Computed values

Within PBE, hexagonal magnesium selenide [P6₃mc] (+3.6% shear strain between [11-20] and [1-100]) is found to have an average electron effective mass of 0.19 m_0.
monoclinic Cd₂TeSe [Cm] was studied in PBE, where its average electron effective mass equals 0.05 m_0.
half-Heusler NbFeBi was studied in BLYP, where its average electron effective mass equals 0.35 m_0.
Ta3VO10 [Pm] was studied in PBEsol (remark: doubtful), where its average electron effective mass equals 2.40 m_0.